Calculated properties

When the wet-etch step in which OH⁻(aq) breaks the Si-Si bond of SiH2(OH)-Si(GeH3)3 (cluster model of SiGe) (associative pathway, 3 additional explicit waters, etchant concentration 1 mol/L) is calculated with r2SCAN-D4/SMD//B3LYP-D4 (remark: this method missed its lab check), the Gibbs energy barrier at 25 °C (largest rise from the reactants or any minimum reached first) is 52.7 kJ/mol and the log10 of the Eyring rate per bond in s⁻¹ (25 °C, 1 mol/L of etchant) is 3.6.

When an O atom (bonded to 3 Ga; 2.88 Å from the defect) at an O vacancy holding one H (charge +1; as H on metal; the missing O was bonded to 3 Ga; nearest metals Ga at 1.8 Å, Ga at 2.0 Å, Ga at 2.3 Å, Ga at 3.3 Å and Zn at 3.4 Å) in Ga-Zn-O in the amorphous phase (Ga:Zn at. ratio 2:1) is calculated with HSE06 on r2SCAN geometries (remark: such values missed their lab check; a learned potential made the glass), the quadrupole coupling C_Q of ¹⁷O is 6.54 MHz.

When As on Si's site next to N on C's site in 4H-SiC (P63mc) (4H polytype, charge 0, Cs symmetry, atom: the defect's N, with 3 Si as neighbours) is calculated with HSE06 at r2SCAN's lattice, the single-atom (Einstein) wavenumber (stiffest axis, with all other atoms held) is 802 cm-1.

When chemical (antisite) disorder in Ta2Si (I4/mcm, no. 140) (long-range order parameter S = 0.74, with 1 fully ordered and 0 fully disordered) is calculated with PBEsol, the density of states at the Fermi level is 0.60 states/(eV atom) and the energy above the perfect crystal is 0.247 eV/atom.